Simulation summary

r2SCAN+rVV10 run on As4BeCdSn2 (I-42m), 600 K finished: lattice contribution to the thermal conductivity parallel to a = 6.5 W/m-K, b-direction phonon thermal conductivity k_ph = 6.5 W/m-K, κ_L along c = 5.1 W/m-K
r2SCAN meta-GGA run on cassiterite (O2Sn), 600 K finished: lattice heat conductivity = 20 W/m-K, k_L (no isotope scattering) = 21 W/m-K, lattice thermal conductivity at a grain size of 100 nm = 13 W/m-K, thermal diffusivity due to phonons = 6.4 mm²/s, volumetric specific heat at constant volume = 3.14 MJ/(m³ K), anharmonic phonon linewidth as a percentage of phonon frequency (weighted by heat capacity) = 1.7
r2SCAN meta-GGA run on Al2Cr3CuS8 (R3m), 600 K finished: lattice contribution to the thermal conductivity parallel to a = 5.6 W/m-K, b-direction phonon thermal conductivity k_ph = 5.6 W/m-K, κ_L along c = 5.2 W/m-K
r2SCAN meta-GGA run on GeMgO8P2 (C2/m), 600 K finished: lattice heat conductivity = 4.9 W/m-K, k_L (no isotope scattering) = 5.0 W/m-K, lattice thermal conductivity at a grain size of 100 nm = 4.1 W/m-K, thermal diffusivity due to phonons = 1.5 mm²/s, volumetric specific heat at constant volume = 3.39 MJ/(m³ K), anharmonic phonon linewidth as a percentage of phonon frequency (weighted by heat capacity) = 3.5
r2SCAN+rVV10 run on Al2MgTe4 (I-42m), 600 K finished: lattice heat conductivity = 3.5 W/m-K, k_L (no isotope scattering) = 3.5 W/m-K, lattice thermal conductivity at a grain size of 100 nm = 2.5 W/m-K, thermal diffusivity due to phonons = 2.7 mm²/s, volumetric specific heat at constant volume = 1.27 MJ/(m³ K), anharmonic phonon linewidth as a percentage of phonon frequency (weighted by heat capacity) = 1.7
r2SCAN meta-GGA run on BiCl3O3Sr3 (Pnma), 300 K finished: lattice heat conductivity = 1.1 W/m-K, k_L (no isotope scattering) = 1.1 W/m-K, lattice thermal conductivity at a grain size of 100 nm = 0.90 W/m-K, thermal diffusivity due to phonons = 0.64 mm²/s, volumetric specific heat at constant volume = 1.66 MJ/(m³ K), anharmonic phonon linewidth as a percentage of phonon frequency (weighted by heat capacity) = 3.4
r2SCAN meta-GGA run on GaS3Sc (Pnma), 600 K finished: lattice heat conductivity = 4.4 W/m-K, k_L (no isotope scattering) = 4.4 W/m-K, lattice thermal conductivity at a grain size of 100 nm = 2.9 W/m-K, thermal diffusivity due to phonons = 2.5 mm²/s, volumetric specific heat at constant volume = 1.74 MJ/(m³ K), anharmonic phonon linewidth as a percentage of phonon frequency (weighted by heat capacity) = 2.8
r2SCAN+rVV10 run on GeAs2-type P2Si, 600 K finished: lattice heat conductivity = 16 W/m-K, k_L (no isotope scattering) = 16 W/m-K, lattice thermal conductivity at a grain size of 100 nm = 9.4 W/m-K, thermal diffusivity due to phonons = 8.2 mm²/s, volumetric specific heat at constant volume = 1.90 MJ/(m³ K), anharmonic phonon linewidth as a percentage of phonon frequency (weighted by heat capacity) = 0.93
r2SCAN meta-GGA run on Hf2La2O5Se2 (I4/mmm), 300 K finished: lattice contribution to the thermal conductivity parallel to a = 10 W/m-K, b-direction phonon thermal conductivity k_ph = 10 W/m-K, κ_L along c = 3.4 W/m-K
r2SCAN meta-GGA run on La2O7Ti2 (P21), 300 K finished: lattice heat conductivity = 1.9 W/m-K, k_L (no isotope scattering) = 1.9 W/m-K, lattice thermal conductivity at a grain size of 100 nm = 1.7 W/m-K, thermal diffusivity due to phonons = 0.74 mm²/s, volumetric specific heat at constant volume = 2.55 MJ/(m³ K), anharmonic phonon linewidth as a percentage of phonon frequency (weighted by heat capacity) = 3.7
r2SCAN meta-GGA run on CaO3Sn (Pnma), 600 K finished: lattice contribution to the thermal conductivity parallel to a = 3.4 W/m-K, b-direction phonon thermal conductivity k_ph = 3.5 W/m-K, κ_L along c = 3.5 W/m-K
r2SCAN meta-GGA run on ZnV2O6 (Pbcn), at 600 K finished: lattice heat conductivity = 2.2 W/m-K, k_L (no isotope scattering) = 2.2 W/m-K, lattice thermal conductivity at a grain size of 100 nm = 2.1 W/m-K, thermal diffusivity due to phonons = 0.58 mm²/s, volumetric specific heat at constant volume = 3.76 MJ/(m³ K), anharmonic phonon linewidth as a percentage of phonon frequency (weighted by heat capacity) = 6.3
r2SCAN meta-GGA run on double perovskite Ca2LuNbO6, 600 K finished: lattice contribution to the thermal conductivity parallel to a = 1.8 W/m-K, b-direction phonon thermal conductivity k_ph = 1.8 W/m-K, κ_L along c = 1.9 W/m-K
r2SCAN+rVV10 run on Ca5In2Sb6 (Pbam), 300 K finished: lattice heat conductivity = 1.4 W/m-K, k_L (no isotope scattering) = 1.4 W/m-K, lattice thermal conductivity at a grain size of 100 nm = 1.1 W/m-K, thermal diffusivity due to phonons = 1.0 mm²/s, volumetric specific heat at constant volume = 1.33 MJ/(m³ K), anharmonic phonon linewidth as a percentage of phonon frequency (weighted by heat capacity) = 2.1 [measured: thermal conductivity 1.4 W/(m K) (300 K)]
r2SCAN meta-GGA run on GdO12Y7 (I212121), 300 K finished: lattice heat conductivity = 11 W/m-K, k_L (no isotope scattering) = 11 W/m-K, lattice thermal conductivity at a grain size of 100 nm = 5.0 W/m-K, thermal diffusivity due to phonons = 4.7 mm²/s, volumetric specific heat at constant volume = 2.24 MJ/(m³ K), anharmonic phonon linewidth as a percentage of phonon frequency (weighted by heat capacity) = 1.3
r2SCAN+U+rVV10 run on O1-CoO2 (P-3m1), at 600 K finished: lattice contribution to the thermal conductivity parallel to a = 93 W/m-K, b-direction phonon thermal conductivity k_ph = 93 W/m-K, κ_L along c = 2.6 W/m-K